{"compound": "H-capped Si(111) (one H per first-layer Si) functionalized with 0.9 F per nm² by displacement of H", "system": "recoil ejection of SiF from the surface, one run with SiF recoiling as a unit at an initial 8.119 eV along the outward normal, bound to the surface by 3 Si–Si bonds, its Si starting 1.63 Å below the uppermost atom, 1.15 nm² supercell at 0 K", "method": "r2SCAN molecular dynamics", "force pulling the SiF back (at 10.3 fs) [eV/Å]": 3.87, "force pulling the SiF back (at 19.3 fs) [eV/Å]": 4.91, "force pulling the SiF back (at 32.8 fs) [eV/Å]": 2.55, "force pulling the SiF back (at 49.3 fs) [eV/Å]": 1.14, "force pulling the SiF back (at 68.8 fs) [eV/Å]": 1.17, "force pulling the SiF back (at 92.8 fs) [eV/Å]": 0.57}
{"compound": "Si0.5Ge0.5(100)-(2×1), with one H on each dimer atom, then modified (H replaced by F: 3.3 per nm²)", "system": "recoil ejection of SiF from the surface, single trajectory, recoil energy 7.502 eV, whole SiF group kicked along the outward surface normal, 3 Si–Ge bonds to the surface, group's Si atom 1.52 Å below the topmost atom, 1.22 nm² cell, 0 K", "method": "r2SCAN molecular dynamics", "force pulling the SiF back (at 10.3 fs) [eV/Å]": 3.41, "force pulling the SiF back (at 20.8 fs) [eV/Å]": 4.18, "force pulling the SiF back (at 32.8 fs) [eV/Å]": 2.05, "force pulling the SiF back (at 47.8 fs) [eV/Å]": 1.04, "force pulling the SiF back (at 65.8 fs) [eV/Å]": 1.05, "force pulling the SiF back (at 85.3 fs) [eV/Å]": 0.94}